DFT results

Task: estimate the TASK on r2SCAN+rVV10 geometries result for a short-circuited Ru(0001)/Hf0.5Zr0.5O2(111)/Ru(0001) capacitor with a polar Pca2_1 film (6 cation planes thick, ordered alloy, hcp Ru strained to fit the film, abrupt single-domain model, polarization counted from cubic fluorite, with W in place of all the outermost cations and 1 O added for each outermost cation at its top interface) (remark: not checked against measurements).
Answer: shift in the average of the top and bottom electron barriers on switching the polarization from down to up -0.35 eV

Q: What does TASK on r2SCAN+rVV10 geometries give for a short-circuited Mo(110)/Hf0.5Zr0.5O2(001)/Mo(110) capacitor with a polar Pca2_1 film (8 cation planes thick, ordered alloy, bcc Mo strained to fit the film, abrupt single-domain model, polarization counted from cubic fluorite, with Ti in place of all the outermost cations at its top interface) (remark: not checked against measurements)?
A: The shift in the average of the top and bottom electron barriers on switching the polarization from down to up is 0.55 eV.